DFT results

| crystal | case | functional | remark | mean length of the N-Hf bonds to the surface [Å] | mean Bader charge of a molecule's largest adsorbed fragment [e] | change in the cell's dipole moment from the uninhibited surface (positive if its positive end points outward) [e Å] |
|---|---|---|---|---|---|---|
| amorphous HfO2 with 6.7 OH per nm² | full inhibitor layer of butylamine (bound by BuNH2 + OH* → C4H10N* + H2O), 1.19 nm² cell, 4.2 molecules per nm² | r²SCAN+rVV10 | one patch of a glass that a learned potential made; the full layer is unfavourable at 200 °C and 100 Pa | 2.25 | -0.64 | 0.25 |